Computed values

Formula  Symmetry  Theory  Result
scheelite-type H4NO4Tc  -  r²SCAN with spin–orbit coupling  spin splitting ΔEVB 0.00 meV; VB spin-splitting coefficient α 0.00 eV Å; conduction band spin-splitting energy 0.00 meV; conduction-band spin-splitting coefficient α 0.00 eV Å
C10H10Br2N2O3  P-1  r²SCAN with spin–orbit coupling  spin splitting ΔEVB 0.00 meV; VB spin-splitting coefficient α 0.00 eV Å; conduction band spin-splitting energy 0.00 meV; conduction-band spin-splitting coefficient α 0.00 eV Å
O13P2Te4  #14  r²SCAN with spin–orbit coupling  spin splitting ΔEVB 0.00 meV; VB spin-splitting coefficient α 0.00 eV Å; conduction band spin-splitting energy 0.00 meV; conduction-band spin-splitting coefficient α 0.00 eV Å
C42H18F8O4  P-1  r²SCAN with spin–orbit coupling  spin splitting ΔEVB 0.00 meV; VB spin-splitting coefficient α 0.00 eV Å; conduction band spin-splitting energy 0.00 meV; conduction-band spin-splitting coefficient α 0.00 eV Å
O5Se2Sr  #2  r²SCAN with spin–orbit coupling  spin splitting ΔEVB 0.00 meV; VB spin-splitting coefficient α 0.00 eV Å; conduction band spin-splitting energy 0.00 meV; conduction-band spin-splitting coefficient α 0.00 eV Å
MgO5Te2  #60  r²SCAN with spin–orbit coupling  spin splitting ΔEVB 0.00 meV; VB spin-splitting coefficient α 0.00 eV Å; conduction band spin-splitting energy 0.00 meV; conduction-band spin-splitting coefficient α 0.00 eV Å
RbIO2F2  Pca21  r²SCAN with spin–orbit coupling  spin splitting ΔEVB 27 meV; conduction band spin-splitting energy 8 meV; conduction-band spin-splitting coefficient α 0.14 eV Å
YbY2S4 (ytterbium yttrium sulfide)  #122  r²SCAN with spin–orbit coupling  spin splitting ΔEVB 0.00 meV; conduction band spin-splitting energy 0.00 meV
C12H16N6Zn  #70  r²SCAN with spin–orbit coupling  spin splitting ΔEVB 0.00 meV; VB spin-splitting coefficient α 0.00 eV Å; conduction band spin-splitting energy 0.00 meV; conduction-band spin-splitting coefficient α 0.00 eV Å
Cs2CaThS4 (cesium calcium thorium sulfide)  #10  r²SCAN with spin–orbit coupling  spin splitting ΔEVB 0.00 meV; VB spin-splitting coefficient α 0.00 eV Å; conduction band spin-splitting energy 0.00 meV; conduction-band spin-splitting coefficient α 0.00 eV Å
Ni2In-type CaF2  -  r²SCAN with spin–orbit coupling  spin splitting ΔEVB 0.00 meV; VB spin-splitting coefficient α 0.00 eV Å; conduction band spin-splitting energy 0.00 meV; conduction-band spin-splitting coefficient α 0.00 eV Å
HgO5PTl  #15  r²SCAN with spin–orbit coupling  spin splitting ΔEVB 0.00 meV; VB spin-splitting coefficient α 0.00 eV Å; conduction band spin-splitting energy 0.00 meV; conduction-band spin-splitting coefficient α 0.00 eV Å
3R-MoSeS  R3m  r²SCAN with spin–orbit coupling  spin splitting ΔEVB 0.00 meV; conduction band spin-splitting energy 37 meV
C9H9BrN2O4  #2  r²SCAN with spin–orbit coupling  spin splitting ΔEVB 0.00 meV; VB spin-splitting coefficient α 0.00 eV Å; conduction band spin-splitting energy 0.00 meV; conduction-band spin-splitting coefficient α 0.00 eV Å
C13H13N3OS  #4  r²SCAN with spin–orbit coupling  spin splitting ΔEVB 0.00 meV; conduction band spin-splitting energy 0.00 meV
Rb2RhAgH6 (rubidium rhodium silver hydride)  #164  r²SCAN with spin–orbit coupling  spin splitting ΔEVB 0.00 meV; VB spin-splitting coefficient α 0.00 eV Å; conduction band spin-splitting energy 0.00 meV; conduction-band spin-splitting coefficient α 0.00 eV Å
CaS3O10  P21/c  r²SCAN with spin–orbit coupling  spin splitting ΔEVB 0.00 meV; VB spin-splitting coefficient α 0.00 eV Å; conduction band spin-splitting energy 0.00 meV; conduction-band spin-splitting coefficient α 0.00 eV Å
Cd(NH3)2F2  C2/m  r²SCAN with spin–orbit coupling  spin splitting ΔEVB 0.00 meV; VB spin-splitting coefficient α 0.00 eV Å; conduction band spin-splitting energy 0.00 meV; conduction-band spin-splitting coefficient α 0.00 eV Å
LuMoO4Cl  P-1  r²SCAN with spin–orbit coupling  spin splitting ΔEVB 0.00 meV; VB spin-splitting coefficient α 0.00 eV Å; conduction band spin-splitting energy 0.00 meV; conduction-band spin-splitting coefficient α 0.00 eV Å
Cd2Rb2SeTe2  #12  r²SCAN with spin–orbit coupling  spin splitting ΔEVB 0.00 meV; VB spin-splitting coefficient α 0.00 eV Å; conduction band spin-splitting energy 0.00 meV; conduction-band spin-splitting coefficient α 0.00 eV Å
ClHMgS  #186  r²SCAN with spin–orbit coupling  spin splitting ΔEVB 0.00 meV; conduction band spin-splitting energy 0.00 meV
AuSbSnTe3  #11  r²SCAN with spin–orbit coupling  spin splitting ΔEVB 0.00 meV; VB spin-splitting coefficient α 0.00 eV Å; conduction band spin-splitting energy 0.00 meV; conduction-band spin-splitting coefficient α 0.00 eV Å
C15H17Cl2NO2  #2  r²SCAN with spin–orbit coupling  spin splitting ΔEVB 0.00 meV; VB spin-splitting coefficient α 0.00 eV Å; conduction band spin-splitting energy 0.00 meV; conduction-band spin-splitting coefficient α 0.00 eV Å
Sr3CoInO6 (strontium cobalt indium oxide)  #167  r²SCAN with spin–orbit coupling  spin splitting ΔEVB 0.00 meV; VB spin-splitting coefficient α 0.00 eV Å; conduction band spin-splitting energy 0.00 meV; conduction-band spin-splitting coefficient α 0.00 eV Å
C30H22N8O2  #2  r²SCAN with spin–orbit coupling  spin splitting ΔEVB 0.00 meV; VB spin-splitting coefficient α 0.00 eV Å; conduction band spin-splitting energy 0.00 meV; conduction-band spin-splitting coefficient α 0.00 eV Å
C12H8O4  P-1  r²SCAN with spin–orbit coupling  spin splitting ΔEVB 0.00 meV; VB spin-splitting coefficient α 0.00 eV Å; conduction band spin-splitting energy 0.00 meV; conduction-band spin-splitting coefficient α 0.00 eV Å
AcBeZrN3  P21/m  r²SCAN with spin–orbit coupling  spin splitting ΔEVB 0.00 meV; VB spin-splitting coefficient α 0.00 eV Å; conduction band spin-splitting energy 0.00 meV; conduction-band spin-splitting coefficient α 0.00 eV Å
Cs2WSe4 (cesium tungsten selenide)  #62  r²SCAN with spin–orbit coupling  spin splitting ΔEVB 0.00 meV; VB spin-splitting coefficient α 0.00 eV Å; conduction band spin-splitting energy 0.00 meV; conduction-band spin-splitting coefficient α 0.00 eV Å
C19H13BrO3S  #2  r²SCAN with spin–orbit coupling  spin splitting ΔEVB 0.00 meV; VB spin-splitting coefficient α 0.00 eV Å; conduction band spin-splitting energy 0.00 meV; conduction-band spin-splitting coefficient α 0.00 eV Å
CsTlTiSe3 (cesium thallium titanium selenide)  #12  r²SCAN with spin–orbit coupling  spin splitting ΔEVB 0.00 meV; VB spin-splitting coefficient α 0.00 eV Å; conduction band spin-splitting energy 0.00 meV; conduction-band spin-splitting coefficient α 0.00 eV Å
Ba3O16P4Sc2  #14  r²SCAN with spin–orbit coupling  spin splitting ΔEVB 0.00 meV; VB spin-splitting coefficient α 0.00 eV Å; conduction band spin-splitting energy 0.00 meV; conduction-band spin-splitting coefficient α 0.00 eV Å
K3Y(AsO4)2  P-3m1  r²SCAN with spin–orbit coupling  spin splitting ΔEVB 0.00 meV; VB spin-splitting coefficient α 0.00 eV Å; conduction band spin-splitting energy 0.00 meV; conduction-band spin-splitting coefficient α 0.00 eV Å